DFT results

We ran r2SCAN meta-GGA on a Cl interstitial defect in pyrochlore Ru2Gd2O7 and found that its change in total magnetization of the cell upon insertion of one Cl atom is 1 μ_B.
We ran r2SCAN meta-GGA on CaB4O6F2 (P-1, triclinic) and found that its density is 2.36 g/cm³, its formation energy ΔE_cp relative to the most competing phases is 1 meV atom⁻¹ and its cohesive energy per atom is 6.46 eV per atom.
We ran r2SCAN+rVV10 on BaMgSe2O6 (P2_1/c, monoclinic) and found that its volume is 16 Å³ per atom.
We ran r2SCAN+rVV10 on Pr2TeS (R3m, rhombohedral) and found that its ΔH_f is -2.0 eV per atom.
We ran r2SCAN meta-GGA on Ga3Hf2C4 (P6_3/mmc, hexagonal) and found that its magnetic moment per atom is 0.0 μB per atom.
We ran r2SCANh on Sn4Ga8CdMg3N16 (I-4m2, tetragonal) and found that its theoretical band gap with SOC is 1.95 eV, its density is 5.91 g/cm³ and its formation energy ΔE_cp relative to the most competing phases is 72 meV atom⁻¹.
We ran derived from a search for surface states (r2SCAN+rVV10) on SnZn2SiN4 (Pmn2_1, orthorhombic) and found that its fraction of the bulk semilocal band gap retained at the surface is 89 %.
When α-Mn2GeO4 is calculated with r2SCAN meta-GGA, the shear modulus G is 44 GPa and the E-modulus is 118 GPa.
We ran r2SCAN meta-GGA on CuPrSrSe3 (Pnma, orthorhombic) and found that its density is 5.61 g/cm³ and its formation energy ΔE_cp relative to the most competing phases is -17 meV atom⁻¹.
We ran HSE06 hybrid DFT on GaV3O8 (P21/m) and found that its ΔH_f is -2.4 eV per atom.
When TaLiTeO6 (P-42_1m, tetragonal) is calculated with r2SCAN+rVV10, the magnetic moment per atom is 0.0 μB per atom.
We ran HSE06 hybrid DFT on SnAl8Mg7O8N8 (P1, triclinic) and found that its volume is 11 Å³ per atom.
We ran r2SCAN, initial state alone on TaSc3N4 (P6_3/mmc, hexagonal) (element: N) and found that its mean initial-state N 1s core-level binding energy is 396.36 eV and its span of 1s core-level energies over all nitrogen sites without final-state effects is 1.15 eV.
When Nb2Sn (I4/mmm) is calculated with r2SCAN meta-GGA, the density is 8.81 g/cm³, the formation energy ΔE_cp relative to the most competing phases is 16 meV atom⁻¹, the cohesive energy per atom is 5.57 eV per atom and the density of states at the Fermi level is 0.42 per eV per atom.
When the (012) surface of Sc3InO2 (Pmmn) is calculated with r2SCAN+rVV10, the surface formation energy is 1.4 J/m^2.
We ran r2SCAN+D4 on the (001) Pr3P2 surface (C2/m, monoclinic) and found that its surface formation energy is 1.0 J/m^2.
When Ba3SiO5 (I4/mcm, tetragonal) is calculated with r2SCAN+rVV10, for its lowest face, the γ_s is 0.95 J/m^2 and the E_vac − E_VBM for this surface is 3.48 eV.
We ran r2SCAN+rVV10 on Zr7O11N2 (P1, triclinic) and found that its density is 6.00 g/cm³, its formation energy ΔE_cp relative to the most competing phases is 33 meV atom⁻¹ and its cohesive energy per atom is 7.58 eV per atom.
When Fe6HoGe6 (Cmcm, orthorhombic) is calculated with r2SCAN meta-GGA, the density is 8.42 g/cm³, the formation energy ΔE_cp relative to the most competing phases is -5 meV atom⁻¹ and the density of states at the Fermi level is 0.35 per eV per atom.
When HfVAs (I4/mmm) is calculated with r2SCAN meta-GGA, the density is 10.33 g/cm³, the formation energy ΔE_cp relative to the most competing phases is 11 meV atom⁻¹, the cohesive energy per atom is 5.53 eV per atom and the density of states at the Fermi level is 0.48 per eV per atom.
We ran a search for hops corrected in HSE06 (with a learned potential, which alone relaxed some or all structures) on pyrochlore Sn2Tb2O7 and found that its HSE06 migration barrier of interstitial Cu along the lowest-energy path is 1.712 eV.
We ran r2SCAN meta-GGA on Ni7Mg24LiO32 (P4/mmm, tetragonal) and found that its highest magnetic moment on any atom is 1.57 μ_B, its spontaneous magnetization is 0.02 T and its energy of the lowest non-ferromagnetic order relative to the ferromagnetic state is -130 meV per magnetic atom.
We ran r2SCAN meta-GGA on PtCo7Si16 (Fm-3m, cubic) and found that its density is 5.68 g/cm³, its formation energy ΔE_cp relative to the most competing phases is 0 meV atom⁻¹, its cohesive energy per atom is 5.14 eV per atom and its density of states at the Fermi level is 0.30 per eV per atom.
When OsSi2 (Cmce, orthorhombic) is calculated with r2SCAN+rVV10, the crystal elongation from the Wulff construction is 1.03, the flatness of the Wulff construction is 1.05, the Wulff area ratio A_{hkl}/A_total for the dominant form is 46 %, the Wulff-averaged surface energy is 2.061 J/m^2, the nanoparticle formation energy (size 5 nm) is -0.233 eV per atom and the degree of sphericity of the equilibrium crystal habit is 0.89.